According to r2SCAN, InGa$_{2}$Y$_{2}$ScN$_{6}$ [Amm2] (remark: doubtful: the cell and its end members may not have kept one structure) has an energy of mixing from InGa2Sc3N6 and InGa2Y3N6 in the Amm2 structure of -5.029 meV/atom.
At the rMS-RPBEl level, an arsenic-on-nitrogen substitution (As$_{N}$) (next to 3 Nb and 3 V) in Nb$_{3}$V$_{2}$N$_{5}$ [P$\bar{6}$m2] (1 in 20) (remark: doubtful: it includes the strain energy of another functional's geometry) shows a substitution energy of 4.18 eV.
At the PBEsol level, NiZnAs [P4/nmm] shows a lowest optical phonon at the zone centre (negative if imaginary) of 95.73 cm⁻¹.
According to AM05, the VMo$_{8}$(110) surface [I4/mmm] (13.2 Å film) (remark: doubtful: it includes the strain energy of another functional's geometry) has a surface energy of 3.18 J/m².
According to sX-LDA, Pb substituting for In in AgInSe2 [R-3m] (1 in 7) has a density of states within about 0.4 eV of the Fermi level of 0.373 states/eV per atom.
At the N12-SX level, a (010) film of PbS2 (about 10 Å thick, with Sn for the outermost Pb) shows a calculated smallest direct gap of 1.141 eV.
At the r2SCAN level, Ti5Pd6Al [Immm] shows a formation energy of -0.61 eV per atom.
According to HSE06, GaAl$_{5}$PAs$_{5}$ [R3] has a calculated widest gap near the Fermi level of 2.263 eV and a calculated gap between filled and empty levels of 2.263 eV.